Computed values

- hydroxyl-terminated wurtzite ZnO(0001) with bridging OH at a surface density of 5.6 nm⁻², surface Zn atom (bonded to 4 O; 1.2 Å below the adsorbate-free surface's top heavy atom; one of 3 alike) beside reacted SiCl4 (split into Cl3Si (on O) and Cl (on Zn)), adsorbate coverage of 0.92 per nm²: HSE06 ΔSCF on r²SCAN+rVV10 geometries (remark: its lab check passed, but had no case like this; the slab has an unscreened polarization field; the slab's own field lowers the top's lines by roughly 0.2 eV against the substrate's; other products may be lower) ΔEB(Zn 2p3/2) relative to the substrate line 0.62 eV
- am-InGaZnO4 with a surface OH concentration of 6.9 per nm², Zn atom (bonded to 2 C, and to O of the surface) of intact adsorbed ZnMe2, adsorbate coverage of 0.86 per nm²: r²SCAN ΔSCF on r²SCAN+rVV10 geometries (remark: its lab check passed, but had no case like this; one small patch, and a learned potential made the glass; the surface is metastable, as it has a lower form) ΔEB(Zn 2p3/2) relative to the substrate line 0.66 eV, initial-state part of BE(Zn 2p3/2) − BE(substrate Zn 2p3/2) 0.76 eV, final-state component of the Zn 2p3/2 CLS (referenced to the substrate line) -0.10 eV